Cs₂W₃Mo₃Se₆ in P6̄ | r²SCAN+rVV10 | bulk modulus K 37 GPa